r2SCAN meta-GGA predicts that Ba2SnS4 [#11] has a mean clamped-ion dielectric constant of 4.563 and an orientationally averaged refractive index in the long-wavelength limit of 2.136.